DFT results

| Compound | Symmetry | Method | Result |
|---|---|---|---|
| CdSiAsP | I2₁2₁2₁ | r2SCAN | C11 114 GPa; C12 53.7 GPa; C13 60.5 GPa; C22 116 GPa; C23 60.8 GPa; C33 98.4 GPa |
| cesium tetrafluoroarsenate(III) (CsAsF₄) | P2₁ | r2SCAN | C46 -0.7 GPa |
| Nd3NiAlS7 | P63 | r²SCAN and HSE06 | C11 109 GPa; C12 33.7 GPa; C13 50.9 GPa; C33 89.0 GPa; C44 37.8 GPa |
| Pb3Zn3WO6(PO4)2 | P321 | r2SCAN | C11 122 GPa; C12 57.9 GPa; C13 67.0 GPa; C33 143 GPa; C44 29.6 GPa; C14 0.0 GPa |
| 8H-SiC | P63mc | r2SCAN | C11 522 GPa; C12 111 GPa; C13 52.3 GPa; C33 576 GPa; C44 176 GPa |
| strontium zinc hafnium sulfide (Sr₂ZnHfS₅) | Cmc2₁ | r2SCAN | C11 130 GPa; C12 28.8 GPa; C13 29.0 GPa; C22 80.0 GPa; C23 41.0 GPa; C33 70.3 GPa |
| Li₂CdSiO₄ | Pmn2₁ | r2SCAN | C11 201 GPa; C12 81.3 GPa; C13 79.8 GPa; C22 112 GPa; C23 37.2 GPa; C33 159 GPa |
| yttrium gallium oxide (Y₃GaO₆) | Cmc2₁ | r2SCAN | C44 60.9 GPa; C55 54.0 GPa; C66 50.3 GPa |